CdI2-type SiS₂, +3% biaxial (0001) strain at constant perpendicular cell length / HSE06+D3 / lowest optical phonon at the zone centre (negative if imaginary) 237.2 cm⁻¹
zinc zirconium titanium nitride Zn₂ZrTiN₄ [P2/m] / PBEsol+DMFT / largest lasting moment of a d shell in the paramagnet 0.022 μB / largest instantaneous moment of a d shell 1.288 μB
La2Ru4ZnSn3 [P-4m2] / DFT-r2SCAN / volume 21.3 Å³ per atom
antiperovskite Mg₃NBi / DFT-r2SCAN / computed band gap 1.13 eV